Calculated properties

evGW0 predicts that ZrTiTa4O8N4 (P-1) has a calculated energy gap of 3.73 eV. HSE06 gives KSi2P3 (C2/c) a calculated energy gap of 1.67 eV. Experimentally, MoSe2 (P63/mmc) has a band gap of 1.1 eV (n-type). G0W0 with spin-orbit coupling predicts that 2H-MoSe2 has a calculated energy gap of 1.26 eV. HSE06 predicts that La3Si6N11 (P4bm) has a calculated energy gap of 4.28 eV. DD-r2SCANH with spin-orbit coupling predicts that TlPS4 (I-4) has a calculated energy gap of 2.55 eV. HSE06 predicts that CaPbCu2SnTe4 (P1) has a calculated energy gap of 0.42 eV. r²SCAN gives BaLu2O4 (Cmcm) a calculated energy gap of 3.22 eV. GW (G₀W₀@r2SCAN) gives Li5B3C11F2 (P3) a calculated energy gap of 0.98 eV.